r2SCAN with HSE06 band edges predicts that substitutional chlorine on the nitrogen site in wurtzite AlN (dopant-favourable growth limit, (Δμ_Cl, Δμ_N) = (-2.37, -3.26) eV with respect to the elements) (remark: not converged with the cell's size; not checked against measurements) has a defect formation energy at the valence band maximum (q = +2) of -2.85 eV and an energy of defect formation with the Fermi level at the gap centre of 2.75 eV.